Computed values

formula  space group  method  remark  mixing energy relative to Sc3B5As8 and Sc3B5P8 in the Pm structure [meV atom⁻¹]
Sc3B5As7P  Pm  r2SCAN  doubtful: it includes the strain energy of another functional's geometry  4.033